Computed values

bilayer of WSiGeN4 (N-Si-N-W-N-Ge-N from the bottom) on WSiGeN4 (N-Ge-N-W-N-Si-N from the bottom) midway between AbBcBbA BaAcAaB and AbBcBbA CbBaBbC stacking, stacking listed bottom to top, anions in uppercase by r2SCAN+rVV10 (remark: not checked against measurements) => E − E(AbBcBbA BaAcAaB) 41.27 meV per unit cell, interlayer spacing d (between the facing atomic planes) 3.093 angstrom